## PtCu2Er2Ba3O10 (#12)
r2SCAN shifted to the HSE06 gap results
principal refractive index at 589 nm (axis inclined 45° to c): 2.06
refractive index n_b at 589 nm: 2.07
index of refraction at 30° to the a-axis for a wavelength of 589 nm: 2.20

## K5Cs2O2Cl3 (#139)
r2SCAN+rVV10 shifted to the HSE06 gap results
n(E ⊥ c) at 589 nm: 1.62
real part of the refractive index for E ∥ c at 589 nm: 1.74

## Zn2HgLiF8 (#65)
r2SCAN shifted to the HSE06 gap results
refractive index n_a at 589 nm: 1.30
refractive index n_b at 589 nm: 1.56
real part of the refractive index for E ∥ c at 589 nm: 3.58

## C10H10ClNO3 (P21)
r2SCAN+rVV10 shifted to the HSE06 gap results
index of refraction at 38° to the a-axis for a wavelength of 589 nm: 1.67
refractive index n_b at 589 nm: 1.70
principal refractive index at 589 nm (axis inclined 38° to c): 1.94

## CmTe2O5Br (#139)
r2SCAN+rVV10 shifted to the HSE06 gap results
n(E ⊥ c) at 589 nm: 2.59
real part of the refractive index for E ∥ c at 589 nm: 2.37

## V2SnCaO8 (#12)
r2SCAN shifted to the HSE06 gap results
refractive index n_b at 589 nm: 1.95
index of refraction at 10° to the a-axis for a wavelength of 589 nm: 1.95
principal refractive index at 589 nm (axis inclined 10° to c): 2.04

## MnZn2Br6 (#72)
r2SCAN+U+rVV10 shifted to the HSE06 gap results
refractive index n_a at 589 nm: 1.91
refractive index n_b at 589 nm: 1.87
real part of the refractive index for E ∥ c at 589 nm: 1.87

## MnHPO3 (#14)
r2SCAN+U shifted to the HSE06 gap results
refractive index n_b at 589 nm: 1.68
index of refraction at 14° to the a-axis for a wavelength of 589 nm: 1.68
principal refractive index at 589 nm (axis inclined 49° to c): 1.70

## ScTb3Na4S8 (#166)
r2SCAN shifted to the HSE06 gap results
n(E ⊥ c) at 589 nm: 2.43
real part of the refractive index for E ∥ c at 589 nm: 2.26

## Li2Ni2PtO6 (C2/m)
r2SCAN+U shifted to the HSE06 gap results
principal refractive index at 589 nm (axis inclined 11° to c): 2.29
refractive index n_b at 589 nm: 2.88
index of refraction at 31° to the a-axis for a wavelength of 589 nm: 3.15

## BaAg2NpBr8 (P-1)
r2SCAN+rVV10 shifted to the HSE06 gap results
index of refraction at 29° to the b-axis for a wavelength of 589 nm: 2.01
principal refractive index at 589 nm (axis inclined 35° to c): 2.10
index of refraction at 40° to the a-axis for a wavelength of 589 nm: 2.24

## VAs3O9 (Cc)
r2SCAN+U shifted to the HSE06 gap results
refractive index n_b at 589 nm: 1.79
principal refractive index at 589 nm (axis nearly normal to the ab plane): 1.81
index of refraction at 3° to the a-axis for a wavelength of 589 nm: 1.83

## ScCuSrTe3 (#63)
r2SCAN+rVV10 shifted to the HSE06 gap results
refractive index n_a at 589 nm: 3.71
refractive index n_b at 589 nm: 3.46
real part of the refractive index for E ∥ c at 589 nm: 4.23

## TbCsSe4 (#125)
r2SCAN+rVV10 shifted to the HSE06 gap results
n(E ⊥ c) at 589 nm: 3.05
real part of the refractive index for E ∥ c at 589 nm: 2.37

## Ga5AuTe8 (#111)
r2SCAN+rVV10 shifted to the HSE06 gap results
n(E ⊥ c) at 589 nm: 3.43
real part of the refractive index for E ∥ c at 589 nm: 3.96

## Cs2GeS3 (#12)
r2SCAN+rVV10 shifted to the HSE06 gap results
refractive index n_b at 589 nm: 1.93
index of refraction at 16° to the a-axis for a wavelength of 589 nm: 2.05
principal refractive index at 589 nm (axis inclined 50° to c): 2.07

## ZnCuKF6 (#74)
r2SCAN shifted to the HSE06 gap results
refractive index n_a at 589 nm: 1.75
refractive index n_b at 589 nm: 1.78
real part of the refractive index for E ∥ c at 589 nm: 1.75

## Sc2AlCrO6 (R3)
r2SCAN+U shifted to the HSE06 gap results
n(E ⊥ c) at 589 nm: 2.05
real part of the refractive index for E ∥ c at 589 nm: 2.00

## MgYCsSe3 (#63)
r2SCAN+rVV10 shifted to the HSE06 gap results
refractive index n_a at 589 nm: 2.34
refractive index n_b at 589 nm: 2.23
real part of the refractive index for E ∥ c at 589 nm: 2.32

## Se2S (#5)
r2SCAN+rVV10 shifted to the HSE06 gap results
refractive index n_b at 589 nm: 2.91
589 nm index of refraction with vibration direction approximately normal to (100): 3.17
principal refractive index at 589 nm (axis inclined 8° to c): 3.74

## Ga2TeSeS (Cc)
r2SCAN+rVV10 shifted to the HSE06 gap results
589 nm index of refraction with vibration direction approximately normal to (100): 2.81
refractive index n_b at 589 nm: 2.82
principal refractive index at 589 nm (axis inclined 10° to c): 2.91

## AgPmBaTe3 (#63)
r2SCAN+rVV10 shifted to the HSE06 gap results
refractive index n_a at 589 nm: 3.26
refractive index n_b at 589 nm: 3.23
real part of the refractive index for E ∥ c at 589 nm: 3.26

## SrPdGeO5 (C2/c)
r2SCAN shifted to the HSE06 gap results
589 nm index of refraction with vibration direction approximately normal to (100): 2.48
refractive index n_b at 589 nm: 2.74
principal refractive index at 589 nm (axis inclined 3° to c): 2.71

## SnTlSbO6 (#102)
r2SCAN shifted to the HSE06 gap results
n(E ⊥ c) at 589 nm: 2.17
real part of the refractive index for E ∥ c at 589 nm: 2.18